DFT results

monoclinic Cd4 Hg1 Se2 Te3 (space group Cm, No. 8), point defect As(Te) (site 2 of 3), 1/9 substitution
functional: DFT-PBEsol
computed gap between filled and empty levels: 0.000 eV

beta-MoSi2, substitutional vanadium on the Mo site, 1/9 substitution
functional: DFT (r2SCAN)
lattice constant a: 4.590 Å
lattice constant c: 6.527 Å
mean distance from the doped site to its 10 nearest neighbours: 2.580 Å
change in volume per atom: -0.665 %

La2Au3Al4Si2 (space group Cmmm), neutral La interstitial, 33-atom cell, from the pure elements
functional: OFR2
remark: doubtful: it includes the strain energy of another functional's geometry
defect formation energy: 2.05 eV

cubic In1 Mg1 Sc1 Zn1 (space group F-43m, No. 216), (110) face, film 21.6 angstroms in thickness
functional: HISS
remark: doubtful
density of states within about 0.2 eV of the Fermi level: 0.319 states/eV per atom